| compound | system | theory | remark | result |
|---|---|---|---|---|
| one added water molecule (whole or as two hydroxyls) in amorphous In-Ga oxide (In:Ga = 3:1) | at a site beside a void where it rests at charge 0 as two hydroxyls, with O bonded to Ga at 2.17 Å, In at 2.21 Å, In at 2.29 Å, and O bonded to In at 2.16 Å, In at 2.19 Å, In at 2.35 Å, Fermi level at the conduction band minimum, against water vapour | HISS | a learned potential made the glass; not checked against measurements, and a related check on crystals missed; without dispersion; one site in one model | defect formation energy, q = 0 -1.42 eV |
| a-In-Ga-Zn-O (In:Ga:Zn = 2:3:1) containing an O_i defect | at a site where it rests at charge 0 as a peroxide ion, with O bonded to Ga at 2.06 Å, Ga at 2.24 Å, In at 2.28 Å, and O bonded to In at 2.19 Å, In at 2.45 Å, Fermi level at the conduction band minimum, against ½O2 | HISS | a learned potential made the glass; not checked against measurements, and a related check on crystals missed; a single hole may be bound too weakly; one site in one model | defect formation energy, q = -1 -0.54 eV |
| CH2CH adsorbed on Co/Si-terminated CoSi2(110) | - | RPBE//rev-vdW-DF2 | the same calculation in rev-vdW-DF2 missed its lab check | formation energy ΔEf with respect to gaseous CH4 and H2 2.16 eV |
| F on O's site in amorphous Ga-Zn oxide (Ga:Zn = 1:2) | at an O site originally bonded to Ga at 1.82 Å, Zn at 1.92 Å, Zn at 1.99 Å, Fermi level at the conduction band minimum, against ½F2 and ½O2 | DD-PBE0 | a learned potential made the glass; not checked against measurements; one site in one model; includes a lasting rearrangement of the glass | defect formation energy, q = -1 0.25 eV |
| adsorbed CH3N(C)CHCH on Al/Co-terminated CoAl(110) | - | rev-vdW-DF2 | this method missed its lab check; the program warned about an electronic state | ΔEf (vs. CH4(g), NH3(g), H2(g)) 3.74 eV |
| oxygen vacancy near the a-HfO2/a-In3GaZn2O8 interface | 5.5 Å from interface 2 in a-HfO2, coordinated by 3 Hf, EF at the a-In3GaZn2O8 VBM, chemical potential referenced to O2 molecules | HISS | one site in one model; not checked against measurements | formation energy (q = 0) 6.71 eV |
| Ru(cyclo[CCHCHCHCHCH])(chd) adsorbed on Al-terminated RuAl(100) | chd: 1,3-cyclohexadiene | optB88-vdW//rev-vdW-DF2 | the same calculation in rev-vdW-DF2 missed its lab check | energy of formation from Ru(s), CH4(g) and H2(g) 11.07 eV |
| a-In-Ga-Zn-O (In:Ga:Zn = 1:1:2) containing an O_i defect | at a site where it rests at charge 0 as a peroxide ion, with O bonded to Zn at 1.96 Å, In at 2.16 Å, and O bonded to Zn at 2.00 Å, Zn at 2.25 Å, Fermi level at the conduction band minimum, against ½O2 | DD-PBE0 | a learned potential made the glass; not checked against measurements, and a related check on crystals missed; one site in one model | defect formation energy, q = 0 0.89 eV; defect formation energy, q = -2 -1.64 eV |
| Ru(0001) with adsorbed SiF2CH3 | - | rev-vdW-DF2 | this method missed its lab check | formation energy referenced to gas-phase CH4, SiH4, HF and H2 -3.52 eV |
| O_i in a-In2O3 | at a site where it rests at charge 0 as a peroxide ion, with O bonded to In at 2.13 Å, In at 2.32 Å, and O bonded to In at 2.18 Å, In at 2.20 Å, In at 2.47 Å, Fermi level at the conduction band minimum, against ½O2 | DD-PBE0 | a learned potential made the glass; not checked against measurements, and a related check on crystals missed; a single hole may be bound too weakly; one site in one model | defect formation energy, q = -1 -0.18 eV |
| Rh(111) with adsorbed CH3C(C)CH3 | - | r2SCAN+rVV10//rev-vdW-DF2 | the same calculation in rev-vdW-DF2 missed its lab check; the slab's lower magnetic state isn't used | formation energy ΔEf with respect to gaseous CH4 and H2 2.59 eV |
| adsorbed CHCHCHCHCH on Ni/Si-terminated NiSi(111) | - | RPBE//rev-vdW-DF2 | the same calculation in rev-vdW-DF2 missed its lab check | formation energy ΔEf with respect to gaseous CH4 and H2 6.41 eV |
| Ir(111) with adsorbed CH3CHCHC | - | optB88-vdW//rev-vdW-DF2 | the same calculation in rev-vdW-DF2 missed its lab check | formation energy ΔEf with respect to gaseous CH4 and H2 2.87 eV |
| Cl occupying the oxygen site in amorphous 1:1:4 In-Ga-Zn oxide | mean over sites, EF = E_CBM, vs. ½Cl2 and ½O2 | DD-PBE0 | a learned potential made the glass; not checked against measurements | defect formation energy, q = +1 1.85 eV |
| SiH3SiH2 on the Si-terminated (111) facet of TiSi2 (C54 structure) after preadsorption of 4.4 CH3CH(CH3)O per nm² | simulation cell of 1.36 nm² in the surface plane | RPBE//rev-vdW-DF2 | the same calculation in rev-vdW-DF2 missed its lab check on clean surfaces; the surface itself rearranges; the layer rearranges into a higher form than its reference, and a lower one may exist; an adsorbed state may be short-lived; the layer has a lower arrangement that the search missed; the search may have missed a lower arrangement of the layer | formation energy ΔEf with respect to gaseous SiH4 and H2 2.03 eV; coverage-induced change in adsorption energy from the clean surface (positive if weaker) 1.91 eV |
| CH3N(C)CHCO adsorbed on Co(0001) | - | rev-vdW-DF2 | this method missed its lab check | formation energy referenced to gas-phase CH4, NH3, H2O and H2 5.01 eV |
| c-CH(O)CH2CH2CHCHCH/Mo(110) | - | optB88-vdW//rev-vdW-DF2 | the same calculation in rev-vdW-DF2 missed its lab check | ΔEf (vs. H2O(g), CH4(g), H2(g)) 3.46 eV |
| CH3C(CH2)C(CH3)CH3/RuSi(110) (CsCl-type, Ru/Si-terminated) | - | RPBE//rev-vdW-DF2 | the same calculation in rev-vdW-DF2 missed its lab check | formation energy ΔEf with respect to gaseous CH4 and H2 6.41 eV |
| F-doped amorphous In-Zn-O (one F_O, In:Zn = 5:1) | for EF at the conduction band minimum and ½F2 and ½O2 reservoirs, at the oxygen site formerly bound to zinc at 1.97 and 2.01 Å and indium at 2.16 and 2.18 Å | DD-PBE0 | a learned potential made the glass; not checked against measurements; one site in one model | defect formation energy, q = +1 -1.15 eV; defect formation energy, q = -1 0.88 eV |
| WBr adsorbed on Si-terminated tetragonal WSi2(112) | - | RPBE//rev-vdW-DF2 | the same calculation in rev-vdW-DF2 missed its lab check | energy of formation from W(s), HBr(g) and H2(g) -1.05 eV |
| interstitial molecular O2 in amorphous In-Ga-Zn-O with In:Ga:Zn of 2:1:2 | at the edge of a void, where it stays an S = 1 O2 molecule at net charge 0, neither O attached to a metal, electron chemical potential at the CBM, O2 gas reservoir | DD-PBE0 | a learned potential made the glass; not checked against measurements, and a related check on crystals missed; without dispersion; one site in one model | defect formation energy, q = 0 0.39 eV; defect formation energy, q = -1 -0.24 eV; defect formation energy, q = -2 -0.40 eV |
| F-doped amorphous In-Ga-O (one F_O, In:Ga = 1:5) | in place of an O atom that was bonded to Ga at 1.82 and 1.85 Å and In at 2.13 Å, Fermi level at the bottom of the conduction band, with 1/2 F2 and 1/2 O2 as references | HSE | a learned potential made the glass; not checked against measurements; one site in one model | defect formation energy, q = +1 0.16 eV |
| CH2CHCHCCHCH adsorbed on Cu(111) | - | rev-vdW-DF2 | this method missed its lab check | formation energy ΔEf with respect to gaseous CH4 and H2 7.59 eV |
| CCHCHCHC adsorbate on the NiAl(110) slab with mixed Al–Ni termination and a pre-existing O adlayer of 8.5 atoms/nm² | simulation cell of 0.94 nm² in the surface plane | r2SCAN+rVV10//rev-vdW-DF2 | the same calculation in rev-vdW-DF2 missed its lab check on clean surfaces; the layer rearranges into a higher form than its reference, and a lower one may exist | formation energy ΔEf with respect to gaseous CH4 and H2 7.52 eV; coverage-induced change in adsorption energy from the clean surface (positive if weaker) 0.58 eV |
| atomic P adsorbed on Mo/N-terminated β-Mo2N(001) | - | optB88-vdW//rev-vdW-DF2 | the same calculation in rev-vdW-DF2 missed its lab check | formation energy ΔEf with respect to gaseous PH3 and H2 -2.43 eV |
| N on O's site in amorphous Ga-Zn oxide (Ga:Zn = 2:1) | at an O site originally bonded to Ga at 1.85 Å, Ga at 1.90 Å, Ga at 1.90 Å, Fermi level at the conduction band minimum, against ½N2 and ½O2 | r²SCAN | a learned potential made the glass; not checked against measurements, and a related check on crystals missed; one site in one model | defect formation energy, q = +1 5.51 eV; defect formation energy, q = -1 2.95 eV |
| a-In-Ga-Zn-O (In:Ga:Zn = 2:1:1) containing an F_i defect | site where it relaxes to a fluoride ion in the -1 charge state, F coordinated to two Zn (2.10, 2.19 Å) and one In (2.26 Å), Fermi level at the CBM, referenced to ½F2 | r²SCAN | a learned potential made the glass; not checked against measurements; one site in one model | defect formation energy, q = -1 -2.90 eV |
| Ni(acac) adsorbed on Ni(111) | acac: acetylacetonate | optB88-vdW//rev-vdW-DF2 | the same calculation in rev-vdW-DF2 missed its lab check | formation energy relative to Ni(s), CH4(g), H2O(g) and H2(g) 4.74 eV |
| adsorbed P2 on Al/Sc-terminated Al3Sc(111) | - | optB88-vdW//rev-vdW-DF2 | the same calculation in rev-vdW-DF2 missed its lab check | formation energy ΔEf with respect to gaseous PH3 and H2 -1.98 eV |
| N occupying the oxygen site in amorphous 3:2:1 In-Ga-Zn oxide | mean over sites, EF = E_CBM, vs. ½N2 and ½O2 | HISS | a learned potential made the glass; not checked against measurements, and a related check on crystals missed | defect formation energy, q = +1 6.15 eV; defect formation energy, q = -1 3.55 eV |
| F occupying the oxygen site in amorphous 2:1:3 In-Ga-Zn oxide | O site with initial bond lengths O–In 2.10, 2.10, 2.26 Å and O–Zn 2.17 Å, Fermi level at the CBM, chemical potentials from ½F2 and ½O2 | HISS | a learned potential made the glass; not checked against measurements; one site in one model | defect formation energy, q = +1 -1.05 eV; defect formation energy, q = -1 1.08 eV |
| N on O's site in amorphous Ga2O3 | at an O site originally bonded to Ga at 1.83 Å, Ga at 1.90 Å, Ga at 1.93 Å, Fermi level at the conduction band minimum, against ½N2 and ½O2 | HISS | a learned potential made the glass; not checked against measurements, and a related check on crystals missed; a single hole may be bound too weakly; one site in one model | defect formation energy, q = 0 4.65 eV |